Simulation summary

MACE-MPA-0 (machine-learned potential) run on diyttrium carbide (001) surface in Fd-3m, cubic, 10.2 Å film finished: surface energy = 0.9 J/m2